CaPd4Al6 (P-6m2), Ni_Pd defect (9-fold site), 1 in 12 by BLYP -> average DOS within approximately ±0.4 eV of the Fermi level 0.351 states/eV per atom
Zr6RuSn2 (P-62m) by r2SCAN -> average DOS within approximately ±0.4 eV of the Fermi level 0.939 states/eV per atom